Calculated properties

polar orthorhombic (Pca21) ZrO2 with Lu on 6.25% of the cation sites and compensating vacancies on 1.56% of the O sites, clamped to the polar phase's (001) plane at -2% biaxial strain, in its own lowest orientation, one quasi-random Zr30Lu2O63 cell by r²SCAN+rVV10 -> effective number of nearest neighbors of Lu 6.3, average bond length l_av of Lu 2.217 Å, effective number of nearest neighbors of Zr 6.6, average bond length l_av of Zr 2.141 Å, effective number of nearest neighbors of O 3.4, average bond length l_av of O 2.143 Å